Compound  Symmetry  Case  Functional  Result
Hf2V3Ag  R-3m, No. 166  -  HSE  density of states within about 0.2 eV of the Fermi energy 0.822 states/eV per atom
FeO4  I-42m, No. 121  P = 6 GPa  DSH  calculated minimum direct band gap 2.339 eV